Simulation summary

formula, symmetry, system, method, result
monoclinic GaAs5, #9, at 6 GPa, rev-vdW-DF2, volumetric mass density 6.341 g/cm^3; avg. NN distance rNN 2.495 Å; shortest center-to-vertex distance in the Ga coordination polyhedron 2.555 Å; longest Ga–X distance (X = first-shell neighbor) 2.628 Å; relative volume change -18.00 %
rhombohedral PtCoW2Nb4, #166, -, MACE-MPA-0 (machine-learned potential), cell volume per atom 16.4 Å^3/atom